{"compound": "single N-for-S substitution in a freestanding 2H-MoS2 monolayer strained in plane to ε_xx = ε_yy = −2%", "method": "rev-vdW-DF2", "remark": "a lower bound, as the guest's own compounds aren't counted; not checked against measurements", "formation energy when neutral (Mo-rich, with N from N2 gas) [eV]": 0.39, "formation energy when neutral (S-rich, with N from N2 gas) [eV]": 1.70}